Relaxed structures from a DFT study of Cu on Zn's site in Zn4SeS3 (P-43m)

They can include metastable forms and reference structures, such as a clean host or a free molecule. Learned potentials proposed many of the starting structures, and made any amorphous part.

A periodic cell (CuS18Se6Zn23, net moment 1 μB), relaxed in HSE06:
48
Lattice="-5.4591 -5.4591 5.4591 -5.4591 5.4591 5.4591 -5.4591 0 -10.9182" pbc="T T T"
Zn -6.835 -1.369 -9.497
Zn -6.866 1.395 -6.841
S -8.206 -2.765 -5.499
Se -5.466 -0.017 -5.451
Se -10.864 -5.378 -5.407
S -8.189 2.732 -5.448
Zn -6.878 -1.431 -4.077
Zn -9.521 1.389 -4.063
Cu -9.484 -4.008 -4.025
S -10.955 -2.767 -2.751
S -8.193 -0.021 -2.737
S -2.711 0 -2.713
S -10.903 2.734 -2.734
S -5.458 2.718 -2.728
Zn -6.866 -4.078 -1.412
Zn -14.951 -1.366 -1.376
Zn -9.534 -1.432 -1.421
Zn -4.064 -1.398 -1.4
Zn -12.301 1.397 -1.413
Zn -6.861 1.386 -1.402
Zn -9.505 4.066 -1.394
S -8.195 -2.745 -0.007
Se -10.912 -0.016 -0.018
Se -5.458 0.002 0.005
S -8.179 2.725 0.004
Zn -9.521 -4.075 1.403
Zn -12.309 -1.395 1.407
Zn -6.87 -1.399 1.387
Zn -9.521 1.39 1.387
Zn -4.069 1.41 1.409
Zn -6.85 4.062 1.401
S -5.463 -2.727 2.712
S -13.656 -0.017 2.715
S -8.187 0.003 2.729
S -2.736 0.006 2.733
S -10.917 2.721 2.725
S -5.449 2.758 2.758
Zn -6.851 -4.035 4.068
Zn -9.525 -1.397 4.054
Zn -4.064 -1.403 4.053
Zn -6.854 1.402 4.062
S -8.202 -2.728 5.458
Se -10.914 0.004 5.456
Se -5.461 -0.005 5.455
S -8.16 2.758 5.461
Zn -9.511 1.414 6.844
Zn -6.861 -1.402 6.853
S -8.185 0.008 8.174

A periodic cell (CuS18Se6Zn23, charge -1), relaxed in HSE06:
48
Lattice="-5.4591 -5.4591 5.4591 -5.4591 5.4591 5.4591 -5.4591 0 -10.9182" pbc="T T T"
Zn -6.836 1.426 -6.879
Zn -9.488 -1.412 -6.842
S -8.197 -2.736 -5.46
Se -5.46 -0.002 -5.462
S -8.188 2.727 -5.46
Se -10.883 -5.429 -5.428
Zn -6.88 -1.419 -4.095
Zn -9.52 1.402 -4.064
Cu -9.474 -4.011 -4.014
Zn -12.3 -1.412 -4.03
S -10.915 -2.735 -2.74
S -5.462 -2.731 -2.73
S -13.648 0.001 -2.727
S -8.188 -0.005 -2.733
S -2.728 -0.002 -2.733
S -10.917 2.728 -2.734
S -5.455 2.723 -2.732
Zn -6.884 -4.089 -1.427
Zn -15.004 -1.371 -1.369
Zn -9.55 -1.417 -1.423
Zn -4.061 -1.404 -1.405
Zn -12.334 1.428 -1.38
Zn -6.862 1.393 -1.406
Zn -9.502 4.082 -1.423
S -8.185 -2.729 -0.006
Se -10.92 -0.002 -0.004
Se -5.456 0.001 0
S -8.189 2.724 0.001
Zn -9.519 -4.064 1.386
Zn -12.339 -1.378 1.415
Zn -6.857 -1.407 1.397
Zn -9.532 1.395 1.394
Zn -4.046 1.399 1.402
Zn -6.855 4.056 1.396
S -5.463 -2.728 2.731
S -13.654 -0.003 2.721
S -8.19 -0.002 2.728
S -2.724 0 2.726
S -5.457 2.726 2.727
Zn -6.827 -4.096 4.089
Zn -9.521 -1.405 4.065
Zn -6.852 1.396 4.065
S -8.185 -2.729 5.455
Se -10.915 0.004 5.46
Se -5.46 -0.006 5.456
S -8.19 2.728 5.457
Zn -6.826 4.088 6.828
Zn -9.516 1.399 6.87

A periodic cell (CuS18Se6Zn23, charge +3), relaxed in HSE06:
48
Lattice="-5.4591 -5.4591 5.4591 -5.4591 5.4591 5.4591 -5.4591 0 -10.9182" pbc="T T T"
Zn -6.979 1.315 -6.758
S -8.059 -2.627 -5.624
Se -5.44 0.002 -5.497
S -8.251 2.748 -5.438
Se -10.686 -4.307 -4.234
Cu -8.385 -4.175 -4.192
Zn -9.548 1.339 -4.092
Zn -4.055 1.352 -4.056
Zn -6.786 -1.367 -4.048
S -8.184 -0.011 -2.782
S -10.884 2.74 -2.798
S -11.13 -2.757 -2.75
S -2.717 -0.041 -2.712
S -5.434 2.666 -2.733
Zn -12.235 1.369 -1.501
Zn -6.8 -4.032 -1.365
Zn -4.094 -1.404 -1.403
Zn -6.877 1.392 -1.415
Zn -9.558 3.996 -1.367
Zn -9.347 -1.334 -1.33
Se -10.93 -0.049 -0.054
S -8.19 -2.78 0.003
Se -5.513 -0.039 -0.035
S -8.205 2.699 -0.015
Zn -12.227 -1.509 1.376
Zn -6.889 -1.401 1.386
Zn -9.515 1.367 1.381
Zn -4.174 1.362 1.353
Zn -6.891 4.049 1.359
Zn -1.623 -1.574 1.621
S -5.475 -2.763 2.704
S -8.21 -0.024 2.716
S -2.811 0.013 2.726
S -10.911 2.701 2.698
S -5.521 2.716 2.72
S -13.525 -0.141 2.807
Zn -3.859 3.805 3.78
Zn -7.089 -3.845 3.861
Zn -9.556 -1.397 4.019
Zn -4.176 -1.401 4.026
Zn -6.899 1.365 4.048
Se -10.93 -0.037 5.448
Se -5.498 -0.016 5.444
S -8.178 2.749 5.441
S -8.261 -2.755 5.468
Zn -6.992 -1.317 6.766
Zn -9.564 1.406 6.777
S -8.25 0.043 8.184

A periodic cell (CuS18Se6Zn23, charge -2, net moment 1 μB), relaxed in HSE06:
48
Lattice="-5.4591 -5.4591 5.4591 -5.4591 5.4591 5.4591 -5.4591 0 -10.9182" pbc="T T T"
Zn -6.793 -1.331 -9.571
Zn -9.488 -1.406 -6.859
Zn -6.838 1.372 -6.844
S -8.178 -2.752 -5.543
S -8.199 2.735 -5.504
Se -5.51 -0.067 -5.392
Se -10.898 0.007 -5.448
Se -10.805 -5.339 -5.342
Zn -12.323 -1.407 -4.042
Zn -4.083 1.352 -4.045
Zn -9.508 1.47 -4.049
Zn -6.997 -1.551 -3.944
Cu -9.072 -3.629 -3.618
S -10.997 -2.75 -2.731
S -2.697 0.006 -2.713
S -8.185 0.087 -2.72
S -10.953 2.732 -2.728
Zn -7.077 -3.878 -1.615
Zn -9.425 -1.534 -1.531
Zn -4.006 -1.398 -1.382
Zn -12.309 1.364 -1.391
Zn -6.862 1.464 -1.404
Zn -9.539 4.051 -1.387
Se -10.86 -0.063 -0.044
Se -5.467 -0.002 -0.008
S -8.179 2.737 0.037
S -8.206 -2.723 0.106
Zn -12.318 -1.406 1.38
Zn -6.844 -1.406 1.44
Zn -9.509 1.357 1.378
Zn -4.052 1.408 1.392
Zn -6.823 4.104 1.375
S -10.888 -2.717 2.729
S -5.447 -2.74 2.743
S -13.661 -0.113 2.724
S -2.733 0.004 2.706
S -10.803 2.733 2.729
S -5.454 2.74 2.723
S -8.172 0 2.758
Zn -6.79 -4.117 4.125
Zn -9.549 -1.363 4.094
Zn -6.842 1.413 4.076
S -8.19 -2.722 5.441
Se -10.999 0.095 5.375
S -8.17 2.727 5.494
Zn -9.551 1.37 6.837
S -8.217 -0.005 8.176
Zn -9.587 -1.33 9.572

A periodic cell (CuS18Se6Zn23, charge +3, net moment 2 μB), relaxed in HSE06:
48
Lattice="-5.4591 -5.4591 5.4591 -5.4591 5.4591 5.4591 -5.4591 0 -10.9182" pbc="T T T"
Zn -6.87 -1.402 -9.468
S -8.2 -0.009 -8.174
Zn -6.895 1.36 -6.825
Se -5.463 -0.016 -5.456
S -8.203 2.721 -5.454
Se -10.838 -5.367 -5.374
S -8.188 -2.78 -5.449
Zn -9.523 1.389 -4.056
Cu -9.479 -3.979 -4.007
Zn -6.86 -1.413 -4.022
S -10.928 -2.775 -2.74
S -8.188 -0.01 -2.736
S -2.703 0.011 -2.705
S -10.916 2.728 -2.74
S -5.466 2.728 -2.737
Zn -6.852 -4.025 -1.415
Zn -14.927 -1.399 -1.401
Zn -9.478 -1.417 -1.414
Zn -4.049 -1.408 -1.395
Zn -12.292 1.362 -1.439
Zn -6.877 1.402 -1.407
Zn -9.544 4.049 -1.403
S -8.185 -2.739 0
Se -10.911 -0.026 -0.024
Se -5.456 0.024 -0.002
S -8.184 2.754 -0.023
Zn -9.519 -4.078 1.422
Zn -12.309 -1.424 1.367
Zn -6.878 -1.429 1.42
Zn -9.502 1.403 1.376
Zn -4.082 1.408 1.449
Zn -6.866 4.056 1.399
S -5.445 -2.738 2.709
S -13.675 0.032 2.676
S -8.172 0.016 2.716
S -10.896 2.727 2.719
S -5.46 2.778 2.76
Zn -9.521 -1.41 4.038
Zn -6.869 -4.013 4.051
Zn -4.09 -1.409 4.054
Zn -6.852 1.406 4.065
Se -10.924 0.01 5.424
S -8.214 -2.739 5.461
Se -5.467 -0.024 5.458
S -8.152 2.76 5.455
Zn -6.882 -1.401 6.84
Zn -9.505 1.407 6.82
S -8.199 0.003 8.169

A periodic cell (CuS18Se6Zn23, charge +1), relaxed in HSE06:
48
Lattice="-5.4591 -5.4591 5.4591 -5.4591 5.4591 5.4591 -5.4591 0 -10.9182" pbc="T T T"
Zn -6.856 -1.374 -9.469
Zn -6.912 1.377 -6.819
S -8.228 -2.811 -5.503
Se -5.485 -0.043 -5.456
Se -10.865 -5.338 -5.391
Se -10.93 -0.015 -5.446
S -8.207 2.723 -5.427
Cu -9.474 -3.975 -3.992
Zn -6.898 -1.463 -4.041
Zn -9.529 1.369 -4.049
S -10.984 -2.809 -2.761
S -8.206 -0.045 -2.728
S -2.714 -0.01 -2.692
S -10.909 2.729 -2.731
S -5.466 2.704 -2.716
Zn -6.866 -4.076 -1.395
Zn -9.531 -1.464 -1.421
Zn -14.94 -1.37 -1.365
Zn -4.075 -1.408 -1.38
Zn -12.294 1.368 -1.424
Zn -6.869 1.378 -1.391
Zn -9.514 4.053 -1.396
S -8.212 -2.761 0.006
Se -10.924 -0.047 -0.012
Se -5.473 -0.006 0.017
S -8.187 2.728 0.006
Zn -9.535 -4.085 1.424
Zn -12.311 -1.42 1.423
Zn -6.884 -1.406 1.397
Zn -9.526 1.378 1.382
Zn -4.097 1.402 1.426
Zn -6.86 4.058 1.408
S -5.469 -2.737 2.715
S -13.671 -0.003 2.693
S -8.2 -0.001 2.732
S -10.918 2.707 2.731
S -2.756 -0.006 2.751
S -5.465 2.768 2.791
Zn -6.884 -4.004 4.06
Zn -9.535 -1.399 4.059
Zn -4.098 -1.412 4.06
Zn -6.868 1.383 4.073
S -8.228 -2.743 5.475
Se -10.927 -0.009 5.464
S -8.153 2.757 5.475
Zn -6.891 -1.409 6.841
Zn -9.527 1.404 6.841
S -8.192 -0.002 8.181

A periodic cell (CuS18Se6Zn23, charge +1, net moment 2 μB), relaxed in HSE06:
48
Lattice="-5.4591 -5.4591 5.4591 -5.4591 5.4591 5.4591 -5.4591 0 -10.9182" pbc="T T T"
Zn -6.873 -1.398 -9.474
S -8.213 -0.029 -8.154
Zn -6.908 1.365 -6.81
Se -10.869 -5.411 -5.387
S -8.175 -2.818 -5.443
Se -10.927 -0.029 -5.439
Se -5.475 -0.028 -5.445
S -8.212 2.721 -5.442
Cu -9.519 -3.944 -3.999
Zn -6.861 -1.431 -4.028
Zn -9.525 1.371 -4.05
S -10.973 -2.792 -2.723
S -8.199 -0.037 -2.725
S -2.721 -0.011 -2.7
S -10.918 2.722 -2.736
S -5.481 2.726 -2.731
Zn -6.867 -4.033 -1.408
Zn -14.951 -1.389 -1.384
Zn -9.523 -1.442 -1.406
Zn -4.062 -1.401 -1.373
Zn -12.286 1.363 -1.423
Zn -6.874 1.385 -1.398
Zn -9.542 4.066 -1.41
S -8.21 -2.753 0.007
Se -10.904 -0.028 -0.012
Se -5.483 -0.009 0.01
S -8.194 2.749 -0.017
Zn -9.531 -4.079 1.424
Zn -12.311 -1.412 1.38
Zn -6.878 -1.412 1.406
Zn -9.515 1.397 1.387
Zn -4.095 1.383 1.429
Zn -6.863 4.053 1.412
S -5.468 -2.758 2.735
S -13.683 0.039 2.658
S -8.202 -0.005 2.729
S -10.903 2.727 2.738
S -5.464 2.745 2.768
Zn -6.885 -4.03 4.073
Zn -9.53 -1.408 4.055
Zn -4.095 -1.442 4.082
Zn -6.865 1.383 4.067
Se -10.949 -0.005 5.436
S -8.224 -2.751 5.479
S -8.166 2.736 5.474
Zn -9.529 1.4 6.839
Zn -6.897 -1.413 6.852
S -8.202 0.003 8.184

A periodic cell (CuS18Se6Zn23, charge +2, net moment 1 μB), relaxed in HSE06 with forces of up to 0.16 eV/Å left:
48
Lattice="-5.4591 -5.4591 5.4591 -5.4591 5.4591 5.4591 -5.4591 0 -10.9182" pbc="T T T"
Zn -6.924 -1.354 -9.361
Zn -6.966 1.273 -6.843
S -8.101 -2.665 -5.594
Se -5.426 0.02 -5.49
S -8.192 2.719 -5.464
Se -11.026 -4.691 -4.688
Cu -8.739 -4.247 -4.246
Zn -6.784 -1.392 -4.084
Zn -9.556 1.371 -4.091
S -11.178 -3.115 -3.115
S -8.147 0.019 -2.8
S -10.868 2.77 -2.782
S -2.679 0.002 -2.652
S -5.43 2.693 -2.75
Zn -12.233 1.421 -1.485
Zn -6.804 -4.046 -1.411
Zn -4.057 -1.395 -1.381
Zn -6.836 1.42 -1.407
Zn -9.513 4.015 -1.353
Zn -9.176 -1.168 -1.18
Se -10.919 -0.026 -0.057
S -8.158 -2.783 0.016
Se -5.515 -0.043 -0.014
S -8.164 2.718 0.013
Zn -9.489 -4.103 1.436
Zn -12.24 -1.473 1.379
Zn -6.86 -1.417 1.441
Zn -9.508 1.395 1.389
Zn -4.194 1.379 1.385
Zn -6.87 4.106 1.389
S -8.189 0.012 2.728
S -10.892 2.731 2.714
S -5.487 -2.785 2.751
S -13.545 -0.134 2.783
S -2.899 -0.019 2.761
S -5.526 2.75 2.761
Zn -3.826 3.809 3.798
Zn -9.591 -1.338 3.998
Zn -6.958 -3.927 4.102
Zn -4.186 -1.426 4.077
Zn -6.894 1.391 4.107
S -8.376 -2.708 5.438
Se -10.915 0.026 5.468
Se -5.518 -0.029 5.495
S -8.135 2.807 5.499
Zn -7.018 -1.401 6.761
Zn -9.521 1.441 6.823
S -8.202 0.028 8.194

A periodic cell (CuS18Se6Zn23, charge +3), relaxed in DD-RSH-CAM with forces of up to 0.13 eV/Å left:
48
Lattice="-5.4591 -5.4591 5.4591 -5.4591 5.4591 5.4591 -5.4591 0 -10.9182" pbc="T T T"
Zn -7.041 -1.516 -9.322
Zn -6.983 1.322 -6.746
S -8.065 -2.623 -5.628
Se -5.436 0.011 -5.49
S -8.251 2.765 -5.433
Se -10.685 -4.32 -4.266
Zn -9.543 1.338 -4.099
Zn -6.79 -1.359 -4.046
Zn -4.039 1.344 -4.034
S -11.131 -2.783 -2.781
S -8.196 -0.016 -2.778
S -10.872 2.753 -2.809
S -2.7 -0.041 -2.688
S -5.438 2.653 -2.722
Zn -12.228 1.387 -1.512
Zn -6.799 -4.034 -1.356
Zn -9.379 -1.377 -1.364
Zn -4.099 -1.412 -1.411
Zn -6.889 1.38 -1.405
Zn -9.561 3.997 -1.361
Se -10.938 -0.054 -0.07
S -8.201 -2.784 0.003
Se -5.517 -0.051 -0.032
S -8.209 2.699 -0.01
Cu -13.835 1.267 1.247
Zn -12.216 -1.508 1.389
Zn -6.9 -1.409 1.387
Zn -9.521 1.351 1.371
Zn -4.191 1.362 1.356
Zn -6.895 4.054 1.36
S -5.471 -2.764 2.702
S -8.216 -0.029 2.722
S -2.811 0.028 2.726
S -10.917 2.692 2.688
S -5.53 2.722 2.725
S -13.532 -0.139 2.809
Zn -3.876 3.819 3.789
Zn -7.043 -3.866 3.91
Zn -9.555 -1.41 4.026
Zn -4.176 -1.395 4.017
Zn -6.909 1.369 4.048
Se -5.5 -0.013 5.439
S -8.164 2.772 5.442
S -8.26 -2.76 5.483
Se -10.921 -0.037 5.453
Zn -6.997 -1.305 6.768
Zn -9.551 1.423 6.769
S -8.254 0.054 8.19

A periodic cell (CuS18Se6Zn23, charge +3, net moment 2 μB), relaxed in DD-RSH-CAM:
48
Lattice="-5.4591 -5.4591 5.4591 -5.4591 5.4591 5.4591 -5.4591 0 -10.9182" pbc="T T T"
Zn -7.047 1.292 -6.734
S -7.998 -2.591 -5.645
Se -5.408 0.056 -5.53
S -8.238 2.773 -5.425
Se -10.807 -4.297 -4.282
Cu -8.442 -4.194 -4.23
Zn -6.742 -1.325 -4.079
Zn -9.54 1.361 -4.089
S -11.111 -2.776 -2.788
S -8.178 -0.012 -2.805
S -10.861 2.818 -2.848
S -2.72 -0.069 -2.711
S -5.411 2.63 -2.723
Zn -12.163 1.43 -1.514
Zn -9.327 -1.385 -1.373
Zn -4.124 -1.43 -1.425
Zn -6.886 1.379 -1.41
Zn -9.517 4.032 -1.385
Se -10.916 -0.08 -0.103
S -8.15 -2.785 0.001
Se -5.516 -0.054 -0.03
S -8.212 2.69 -0.018
Zn -9.472 -4.101 1.398
Zn -12.179 -1.511 1.404
Zn -6.879 -1.408 1.409
Zn -9.521 1.333 1.354
Zn -4.2 1.363 1.358
Zn -6.889 4.033 1.351
Zn -1.672 -1.558 1.599
S -8.209 -0.025 2.724
S -2.856 0.012 2.737
S -10.919 2.681 2.667
S -5.529 2.717 2.742
S -5.482 -2.779 2.757
S -13.452 -0.155 2.823
Zn -3.878 3.824 3.805
Zn -7.125 -3.874 3.874
Zn -9.571 -1.394 4.014
Zn -4.174 -1.414 4.076
Zn -12.22 1.396 4.109
Zn -6.901 1.354 4.063
S -8.206 2.739 5.437
S -8.29 -2.753 5.476
Se -10.895 -0.043 5.488
Se -5.509 -0.023 5.487
Zn -7.083 -1.273 6.761
Zn -9.561 1.412 6.823
S -8.243 0.077 8.244

A periodic cell (CuS18Se6Zn23, charge +2, net moment 3 μB), relaxed in DD-RSH-CAM with forces of up to 0.15 eV/Å left:
48
Lattice="-5.4591 -5.4591 5.4591 -5.4591 5.4591 5.4591 -5.4591 0 -10.9182" pbc="T T T"
Zn -6.884 -1.426 -9.457
Zn -6.912 1.381 -6.814
S -8.188 -2.787 -5.472
Se -5.465 -0.02 -5.451
Se -10.924 -0.032 -5.444
S -8.214 2.709 -5.43
Zn -6.869 -1.424 -4.053
Cu -9.467 -3.951 -3.984
Zn -9.538 1.367 -4.045
S -10.988 -2.771 -2.71
S -8.197 -0.04 -2.721
S -2.727 -0.005 -2.705
S -10.912 2.717 -2.722
S -5.479 2.725 -2.722
Zn -6.867 -4.064 -1.41
Zn -14.93 -1.414 -1.396
Zn -9.51 -1.443 -1.399
Zn -4.057 -1.415 -1.384
Zn -12.297 1.389 -1.418
Zn -6.885 1.393 -1.402
Zn -9.526 4.059 -1.402
S -8.196 -2.759 0.005
Se -10.914 -0.03 -0.002
Se -5.472 -0.006 0.016
S -8.188 2.744 0
Zn -9.534 -4.065 1.421
Zn -12.328 -1.423 1.395
Zn -6.878 -1.423 1.41
Zn -9.508 1.402 1.397
Zn -4.07 1.416 1.425
Zn -6.862 4.056 1.412
S -5.467 -2.74 2.733
S -13.684 0.01 2.682
S -8.201 -0.006 2.726
S -10.915 2.725 2.736
S -2.753 -0.023 2.752
S -5.469 2.741 2.764
Zn -6.896 -3.999 4.054
Zn -9.534 -1.403 4.056
Zn -4.087 -1.423 4.076
Zn -6.857 1.371 4.077
Se -5.5 5.432 5.448
S -8.217 -2.731 5.475
Se -10.93 -0.002 5.46
S -8.174 2.727 5.468
Zn -6.886 -1.397 6.851
Zn -9.531 1.414 6.857
S -8.194 -0.002 8.19

A periodic cell (CuS18Se6Zn23, net moment 1 μB), relaxed in DD-RSH-CAM:
48
Lattice="-5.4591 -5.4591 5.4591 -5.4591 5.4591 5.4591 -5.4591 0 -10.9182" pbc="T T T"
Zn -6.842 -1.374 -9.52
Zn -6.88 1.39 -6.834
Se -10.907 -5.403 -5.452
S -8.179 -2.76 -5.49
Se -10.915 -0.013 -5.457
Se -5.464 -0.012 -5.455
S -8.196 2.741 -5.448
Cu -9.521 -4.029 -4.063
Zn -6.864 -1.421 -4.068
Zn -9.516 1.393 -4.06
S -10.947 -2.762 -2.723
S -13.64 0.002 -2.732
S -8.191 -0.018 -2.734
S -2.73 -0.003 -2.735
S -10.902 2.742 -2.741
S -5.458 2.726 -2.733
Zn -6.845 -4.058 -1.389
Zn -14.977 -1.375 -1.386
Zn -9.527 -1.421 -1.408
Zn -4.055 -1.398 -1.397
Zn -12.289 1.394 -1.422
Zn -6.862 1.393 -1.407
Zn -9.504 4.068 -1.399
S -8.188 -2.731 0
Se -10.909 -0.009 -0.007
Se -5.461 0.002 -0.001
S -8.184 2.727 0
Zn -9.52 -4.064 1.396
Zn -12.315 -1.39 1.408
Zn -6.862 -1.397 1.397
Zn -9.519 1.4 1.397
Zn -4.065 1.405 1.405
Zn -6.852 4.058 1.401
S -5.46 -2.73 2.722
S -13.634 0.013 2.739
S -8.189 0.002 2.73
S -2.734 0 2.731
S -10.913 2.73 2.733
S -5.454 2.737 2.744
Zn -6.868 -4.05 4.048
Zn -9.521 -1.399 4.056
Zn -4.058 -1.408 4.054
Zn -6.854 1.398 4.063
S -8.194 -2.732 5.456
Se -10.907 0.002 5.466
S -8.173 2.74 5.462
Zn -6.863 -1.409 6.859
Zn -9.507 1.408 6.857

A periodic cell (CuS18Se6Zn23, charge -1), relaxed in DD-RSH-CAM with forces of up to 0.12 eV/Å left:
48
Lattice="-5.4591 -5.4591 5.4591 -5.4591 5.4591 5.4591 -5.4591 0 -10.9182" pbc="T T T"
Zn -6.838 1.423 -6.876
Zn -9.491 -1.41 -6.845
Zn -9.544 4.087 -6.829
S -8.19 -2.729 -5.469
Se -5.46 -0.002 -5.459
S -8.189 2.725 -5.46
Se -10.888 -5.433 -5.433
Zn -6.879 -1.418 -4.094
Zn -9.521 1.4 -4.064
Cu -9.475 -4.012 -4.014
Zn -12.302 -1.41 -4.033
S -10.925 -2.728 -2.733
S -5.462 -2.729 -2.728
S -8.187 -0.005 -2.732
S -2.728 -0.001 -2.733
S -10.917 2.726 -2.735
S -5.453 2.723 -2.732
Zn -6.882 -4.09 -1.424
Zn -9.55 -1.416 -1.422
Zn -4.06 -1.403 -1.404
Zn -12.331 1.425 -1.382
Zn -6.861 1.394 -1.405
Zn -9.504 4.078 -1.42
S -8.183 -2.727 -0.007
Se -10.918 -0.003 -0.004
Se -5.456 0.002 0
S -8.189 2.723 0.003
Zn -9.518 -4.063 1.385
Zn -12.336 -1.381 1.412
Zn -6.858 -1.405 1.396
Zn -9.533 1.395 1.395
Zn -4.046 1.4 1.4
Zn -6.855 4.057 1.396
S -5.465 -2.727 2.731
S -13.646 -0.014 2.729
S -8.19 0 2.728
S -2.726 0 2.725
S -5.456 2.726 2.726
Zn -6.828 -4.096 4.088
Zn -9.522 -1.403 4.065
Zn -6.852 1.397 4.064
S -8.186 -2.728 5.452
Se -10.914 0.005 5.462
Se -5.462 -0.004 5.455
S -8.191 2.727 5.458
Zn -6.827 4.087 6.828
Zn -9.517 1.4 6.872
S -8.19 0.001 8.191

A periodic cell (CuS18Se6Zn23, charge -2, net moment 1 μB), relaxed in DD-RSH-CAM with forces of up to 0.13 eV/Å left:
48
Lattice="-5.4591 -5.4591 5.4591 -5.4591 5.4591 5.4591 -5.4591 0 -10.9182" pbc="T T T"
Zn -6.786 -1.324 -9.56
Zn -9.49 -1.405 -6.862
Zn -6.847 1.364 -6.841
S -8.165 -2.745 -5.562
S -8.199 2.734 -5.503
Se -5.516 -0.065 -5.387
Se -10.899 0.002 -5.445
Se -10.791 -5.333 -5.331
Zn -9.51 1.47 -4.051
Zn -4.077 1.342 -4.037
Zn -6.996 -1.556 -3.941
Cu -9.107 -3.671 -3.654
S -11.017 -2.743 -2.72
S -2.685 0.01 -2.691
S -8.188 0.087 -2.726
S -10.951 2.73 -2.727
Zn -7.077 -3.886 -1.617
Zn -9.421 -1.54 -1.532
Zn -4.008 -1.398 -1.379
Zn -12.309 1.355 -1.403
Zn -6.863 1.461 -1.406
Zn -9.543 4.042 -1.374
Se -10.86 -0.063 -0.053
Se -5.464 0.006 -0.007
S -8.176 2.731 0.044
S -8.206 -2.734 0.11
Zn -12.309 -1.416 1.376
Zn -6.846 -1.402 1.434
Zn -9.505 1.346 1.377
Zn -4.055 1.419 1.397
Zn -6.828 4.113 1.374
S -10.884 -2.727 2.731
S -5.453 -2.732 2.74
S -13.653 -0.143 2.734
S -2.741 0.005 2.704
S -10.797 2.724 2.729
S -5.456 2.76 2.724
S -8.161 0.006 2.763
Zn -6.783 -4.101 4.139
Zn -9.555 -1.352 4.085
Zn -6.835 1.42 4.076
S -8.207 -2.712 5.435
Se -10.999 0.105 5.377
S -8.155 2.74 5.493
Zn -9.549 1.388 6.832
Zn -6.87 -1.409 6.871
S -8.224 -0.004 8.162
Zn -9.58 -1.323 9.574

A periodic cell (CuS18Se6Zn23, charge +3), relaxed in DD-RSH-CAM:
48
Lattice="-5.4591 -5.4591 5.4591 -5.4591 5.4591 5.4591 -5.4591 0 -10.9182" pbc="T T T"
Zn -6.879 -1.389 -9.449
Zn -9.473 -1.454 -6.86
Zn -6.898 1.369 -6.827
S -8.157 -2.813 -5.483
Se -10.914 -0.066 -5.452
S -8.174 2.745 -5.46
Se -5.457 -0.017 -5.449
Zn -6.848 -1.447 -4.07
Cu -9.441 -3.924 -3.977
Zn -9.481 1.497 -4.041
S -8.244 -0.049 -2.796
S -10.965 -2.788 -2.72
S -2.71 0 -2.72
S -10.914 2.733 -2.728
S -5.475 2.731 -2.745
Zn -6.867 -4.061 -1.413
Zn -14.907 -1.381 -1.414
Zn -9.529 -1.442 -1.401
Zn -4.068 -1.393 -1.401
Zn -12.265 1.357 -1.422
Zn -6.889 1.387 -1.445
Zn -9.504 4.077 -1.404
S -8.188 -2.738 -0.006
Se -10.864 -0.003 0.008
Se -5.485 0.008 -0.017
S -8.176 2.737 -0.024
Zn -9.515 -4.06 1.41
Zn -12.302 -1.376 1.392
Zn -6.863 -1.409 1.392
Zn -9.473 1.403 1.419
Zn -4.085 1.404 1.4
Zn -6.86 4.052 1.397
S -5.455 -2.717 2.727
S -13.683 0.031 2.674
S -2.76 -0.007 2.747
S -10.898 2.72 2.728
S -8.135 -0.002 2.784
S -5.443 2.761 2.756
Zn -6.888 -3.989 4.037
Zn -9.538 -1.415 4.05
Zn -6.87 1.492 4.072
Se -5.501 5.436 5.425
S -8.22 -2.736 5.461
Se -10.915 0.011 5.451
S -8.179 2.77 5.483
Zn -6.907 -1.444 6.869
Zn -9.52 1.42 6.857
S -8.172 0.002 8.166

A periodic cell (CuS18Se6Zn23, charge +1), relaxed in DD-RSH-CAM with forces of up to 0.14 eV/Å left:
48
Lattice="-5.4591 -5.4591 5.4591 -5.4591 5.4591 5.4591 -5.4591 0 -10.9182" pbc="T T T"
Zn -6.852 -1.364 -9.441
Zn -6.93 1.359 -6.795
S -8.23 -2.832 -5.522
Se -5.491 -0.052 -5.452
Se -10.851 -5.289 -5.373
S -8.203 2.732 -5.413
Zn -9.533 1.364 -4.052
Cu -9.483 -3.959 -4.003
Zn -6.895 -1.475 -4.04
Zn -4.079 1.357 -4.032
S -11.002 -2.84 -2.758
S -8.213 -0.057 -2.737
S -2.705 -0.008 -2.686
S -10.894 2.739 -2.729
S -5.473 2.692 -2.722
Zn -6.856 -4.086 -1.394
Zn -9.523 -1.48 -1.421
Zn -14.912 -1.361 -1.358
Zn -4.076 -1.405 -1.384
Zn -12.275 1.359 -1.446
Zn -6.878 1.367 -1.396
Zn -9.498 4.058 -1.386
S -8.217 -2.788 -0.002
Se -10.924 -0.054 -0.026
Se -5.474 -0.006 0.02
S -8.182 2.721 0.011
Zn -12.309 -1.41 1.436
Zn -6.904 -1.405 1.381
Zn -9.519 1.369 1.381
Zn -4.104 1.417 1.429
Zn -6.856 4.059 1.41
S -5.486 -2.727 2.698
S -13.677 0.007 2.7
S -8.192 0.002 2.743
S -10.915 2.699 2.729
S -2.773 -0.002 2.756
S -5.455 2.789 2.809
Zn -6.895 -3.978 4.049
Zn -9.55 -1.397 4.045
Zn -4.108 -1.426 4.047
Zn -6.864 1.395 4.08
S -8.242 -2.73 5.464
Se -10.913 -0.005 5.474
Se -5.472 -0.031 5.467
S -8.143 2.783 5.484
Zn -6.896 -1.422 6.832
Zn -9.517 1.42 6.84
S -8.184 -0.004 8.171
